{"compound": "ordered Mg₀.₅Zn₀.₅O", "space_group": "R-3m", "system": "(10-10)-oriented surface, d_slab = 3.5 Å", "method": "PBEsol", "CBM depth below vacuum [eV]": 3.98}
{"compound": "CdMnTe₂", "space_group": "P3m1", "system": "(11-20)-oriented surface, d_slab = 9.0 Å", "method": "PBEsol", "remark": "not the ground state", "CBM depth below vacuum [eV]": 4.38}
{"compound": "6H-CdI2", "space_group": "P3m1", "system": "sheet, 2 layers", "method": "r²SCAN+D4", "CBM depth below vacuum [eV]": 3.83}
{"compound": "B1 lithium hydride", "system": "(001)-oriented surface, d_slab = 22.1 Å", "method": "r2SCAN", "CBM depth below vacuum [eV]": 1.43}
{"compound": "anatase hafnia", "system": "(100)-oriented surface, d_slab = 4.0 Å", "measured": "HfO2 (phase not stated): electron affinity 2.5 eV", "method": "PBEsol", "CBM depth below vacuum [eV]": 2.88}
{"compound": "B1 yttrium nitride", "system": "(001)-oriented surface, d_slab = 14.7 Å", "method": "r2SCAN", "CBM depth below vacuum [eV]": 2.76}
{"compound": "ordered MoTe₁.₅S₀.₅", "space_group": "Cm", "system": "free-standing 2D crystal, 1L", "method": "r²SCAN+rVV10", "remark": "doubtful", "CBM depth below vacuum [eV]": 3.73}
{"compound": "In₅GaTe₅Se", "system": "free-standing 2D crystal", "method": "PBE+rVV10L", "CBM depth below vacuum [eV]": 4.24}
{"compound": "ordered GaAs₀.₅P₀.₅", "space_group": "Cm", "system": "(010)-oriented surface, d_slab = 5.9 Å", "method": "r2SCAN", "CBM depth below vacuum [eV]": 4.52}
{"compound": "GaSe (gallium selenide)", "space_group": "C2/m", "system": "free-standing 2D crystal, N = 2 layers", "measured": "GaSe (phase not stated): electron affinity 3.35 eV", "method": "r²SCAN+D3(BJ)", "CBM depth below vacuum [eV]": 3.62}
{"compound": "chalcopyrite silver thiogallate", "space_group": "I-42d", "system": "(110)-oriented surface, d_slab = 7.9 Å", "method": "HSE06@PBE", "CBM depth below vacuum [eV]": 3.88}
{"compound": "ordered Al₀.₇₅Ga₀.₂₅Te₀.₅Se₀.₅", "system": "free-standing 2D crystal", "method": "vdW-DF2", "remark": "doubtful", "CBM depth below vacuum [eV]": 3.40}
{"compound": "vacancy-ordered double perovskite rubidium hexachloropalladate", "system": "(111)-oriented surface, d_slab = 5.7 Å", "method": "HSEsol", "CBM depth below vacuum [eV]": 5.02}
{"compound": "WSSe", "system": "free-standing 2D crystal", "method": "PBE", "remark": "doubtful", "CBM depth below vacuum [eV]": 4.06}
{"compound": "ordered MgSe₀.₄Te₀.₆", "space_group": "C2/m", "system": "(100)-oriented surface, d_slab = 4.6 Å", "method": "rSCAN", "CBM depth below vacuum [eV]": 3.70}
{"compound": "CdS", "system": "(110) film, about 10 Å thick, with Te for the outermost S", "method": "LAK", "CBM depth below vacuum [eV]": 3.69}
{"compound": "In₂AlPAs₂", "space_group": "Cm", "system": "(010)-oriented surface, d_slab = 8.4 Å", "method": "PBE+D3(BJ)", "CBM depth below vacuum [eV]": 3.94}
{"compound": "ordered Hg₀.₅Zn₀.₅Se₀.₅Te₀.₅", "space_group": "P3m1", "system": "(11-20)-oriented surface, d_slab = 10.8 Å", "method": "r2SCAN", "CBM depth below vacuum [eV]": 4.42}
{"compound": "zinc-blende Sn₀.₅Ge₀.₅", "system": "(110)-oriented surface, 10.8 Å film with H-terminated surfaces", "method": "PBEsol", "CBM depth below vacuum [eV]": 3.93}
{"compound": "ordered InSe₀.₅S₀.₅", "space_group": "P-3m1", "system": "free-standing 2D crystal, N = 2 layers", "method": "r²SCAN+D3(BJ)", "CBM depth below vacuum [eV]": 4.39}
{"compound": "AlIn2GaSe4", "system": "sheet", "method": "HSE06", "remark": "doubtful", "CBM depth below vacuum [eV]": 4.07}
{"compound": "InTe (indium monotelluride)", "space_group": "P6₃/mmc", "system": "free-standing 2D crystal, 1L", "method": "PBE+D2", "CBM depth below vacuum [eV]": 3.88}
{"compound": "Ga2NAs", "space_group": "P3m1", "system": "(11-20) surface, 7.1 Å film", "method": "optB86b-vdW", "CBM depth below vacuum [eV]": 4.50}
{"compound": "Sc₄AlInN₆", "space_group": "Pmmn", "system": "(010)-oriented surface, d_slab = 14.2 Å", "method": "PBE", "CBM depth below vacuum [eV]": 2.78}
{"compound": "2H-aluminum phosphide", "system": "(10-10)-oriented surface, d_slab = 10.1 Å", "method": "HSE06", "remark": "doubtful: the step to a band edge, which was taken from another method's bands, may not hold here", "CBM depth below vacuum [eV]": 3.60}
{"compound": "CaC2-II", "space_group": "C2/c", "system": "(010) surface, 8.2 Å film", "method": "revTPSS", "CBM depth below vacuum [eV]": 3.10}
{"compound": "ordered Hg₀.₄Zn₀.₆S", "space_group": "R3m", "system": "(11-20)-oriented surface, d_slab = 7.8 Å", "method": "r2SCAN", "CBM depth below vacuum [eV]": 4.25}
{"compound": "ε-indium(III) sulfide", "system": "(10-11)-oriented surface, d_slab = 11.0 Å", "method": "PBE", "CBM depth below vacuum [eV]": 5.44}
{"compound": "RbGeCl₃ (rubidium germanium chloride)", "space_group": "P2₁/m", "system": "(100)-oriented surface, d_slab = 16.4 Å", "method": "HSE06@PBE", "CBM depth below vacuum [eV]": 1.79}
{"compound": "AgLiS", "space_group": "Cmcm", "system": "(100)-oriented surface, d_slab = 9.0 Å", "method": "HSE06@PBE", "CBM depth below vacuum [eV]": 2.81}
{"compound": "B₄PN₃", "system": "free-standing 2D crystal", "method": "HSE06", "CBM depth below vacuum [eV]": 1.93}
{"compound": "PbZrS₃", "space_group": "Pnma", "system": "(010)-oriented surface, d_slab = 5.6 Å", "method": "HSE06@PBE", "CBM depth below vacuum [eV]": 3.47}